Calculated properties

[PBEsol] Ga2Al2CoFe2 (space group Fmmm, orthorhombic): mean atomic volume = 13 Å³/atom
[PBEsol] PbGaPt2Ca (space group P4/nmm, tetragonal), -0.8% (001) biaxial strain: N(E) within ~0.2 eV of EF = 0.468 states/eV per atom, half-trace of the in-plane stress tensor (compression negative) = -0.677 GPa
[HSE06] MnS (space group P4_2/mnm, tetragonal), at 7.5 GPa: calculated band gap = 2.0 eV
[HSE06] CsLaTe2 (space group P63/mmc), on the lattice of CsEuTe2: calculated band gap = 2.1 eV
[PET-OMat-S (machine-learned potential)] MgUSr2O6 (space group Fm-3m, cubic) (remark: without LO-TO splitting): highest optical phonon frequency at Γ = 770 cm⁻¹
[LDA] Hf5MoCo4 (space group P4/mmm): net spin moment = 0.1 Bohr magnetons per atom
[PBEsol] AgCrZr2 (space group P4/mmm, tetragonal), +2% (001) biaxial strain: mean atomic volume = 18 Å³/atom
[r2SCAN] ZnCo2Hf2 (space group P4/mbm, tetragonal): a = 6.911 Å, lattice constant c = 3.199 Å, density ρ = 11.74 g cm⁻³, mean nearest-neighbor separation = 2.559 Å
[PET-OMat-S (machine-learned potential)] Pt3OsY2Si4 (space group P-4m2, tetragonal), +1.2% (001) biaxial strain: mean atomic volume = 17 Å³/atom
[PET-MAD-S 1.6+D3(BJ) (machine-learned potential)] In2Zn2S2Se3 (space group P-3m1, trigonal): minimum optical phonon frequency ω_min at the Γ point (imaginary modes negative) = -80.35 cm⁻¹
[r2SCAN] Ba2HgSbBi (space group Cmc2_1, orthorhombic), +1.5% (001) biaxial strain: mean atomic volume = 40 Å³/atom
[HSE06] ordered Ta0.5Nb0.5Pd2 (space group Cmmm, orthorhombic): calculated band gap = 0.0 eV